DFT results

* beta-trisilicon tetranitride, Ir dopant on a Si site, N↑ − N↓ equivalent to 1 μB at q = -2 and 0 μB at q = -3, higher-lying local minimum at q = -2: HISS (remark: the spin is unsure) ΔQ (-2/-3) 4.81 amu^½ Å, largest atom displacement on changing charge state, -2/-3 0.74 Å
* dissociation of adsorbed Si2H6 into 2 adsorbed SiH3 on Rh(111) at a Cl precoverage of 6.0 nm⁻², supercell area of 1.01 nm²: harmonic transition-state theory on optB88-vdW//rev-vdW-DF2 (remark: the same calculation in rev-vdW-DF2 missed its lab check on clean surfaces' barriers; it may split as it lands; the path may rise further; only an estimate, as no saddle converged; further bonds break past the saddle) log10 of the forward rate constant in s⁻¹ at 200 °C 11.9, log10 of the forward rate constant in s⁻¹ at 300 °C 11.9, log10 of the forward rate constant in s⁻¹ at 400 °C 12.0